Q: What does r2SCAN give for fluorine interstitial in melt-quenched amorphous InGaZnO4 (3 K/ps) (charge state -1, F⁻ ion bound to one Zn at 1.89 Å and one Ga at 2.10 Å) (remark: a learned potential made the glass; a lower form exists)?
A: The highest harmonic vibrational frequency of the defect atoms (host fixed) is 441 cm-1 and the QTAIM charge of that F atom is -0.80 e.